Calculated properties

Calculations on SiGe (#45) with Tersoff (force field) yield a volume of 20 Å³ per atom. Calculations on IrRh (#47) (uniaxially strained by -1% along [001]) with r²SCAN yield a volume of 14 Å³ per atom. Calculations on Sc3AlN4 (#65) (+1.6% equibiaxial strain in (001)) with RPBE yield a volume of 11 Å³ per atom. With GGA-PBEsol, we obtain for orthorhombic ZnSiN2 (#33) (under 10 GPa) a volume of 10 Å³ per atom.